First-principles data

## orthorhombic cadmium aluminate (Pnma), F_i
r²SCAN, against HSE06's band edges results
donor level below the CBM: 1.77 eV
acceptor level above the VBM: 2.67 eV
deepest defect level measured from the nearest band edge: 1.77 eV

## triclinic LiAlSn2S4 (P-1)
HSE06+D3 results
calculated band gap Eg: 2.25 eV